Calculated properties

BaNdPt$_4$ (space group F$\bar{4}$3m) | GGA-PBEsol | mean atomic volume: 20 Å^3/atom